We ran HSE06 on Ti on La's site in hexagonal La2O3 in P-3m1 (charge +2, spin 1/2, about Cs symmetry, nucleus: La with 7 O at 2.33 to 2.76 Å, 2.76 Å from the atom with the most spin, mean of 2 alike) (remark: the isotropic part lacks core polarization) and found that its ¹³⁹La isotropic hyperfine coupling constant is -12.4 MHz and its anisotropic HF constant b of ¹³⁹La (defined by A∥ = a + 2b) is -1.16 MHz.